Calculated properties

Formula; Symmetry; Theory; Result
BiCdO2At; P21/m, no. 11; r²SCAN+rVV10; computed band gap 1.98 eV
C9H7BrO2; P1; r²SCAN+rVV10; mean electron effective mass 3.90 m_e
La5Ru2Ag; I4/mcm, no. 140; r2SCAN meta-GGA; "colour CIELAB (L*) 82; colour CIELAB (a*) 0.00; colour CIELAB (b*) 3; colour CIELAB (C*) 3"
RbKLi2S2; P4mm, no. 99; r²SCAN shifted to the HSE06 gap; "refractive index at long wavelengths 1.90; electronic permittivity 3.59; refractive index at 589 nm 1.96; birefringence at long wavelengths 0.016; birefringence at 589 nm 0.020; Abbe number 21"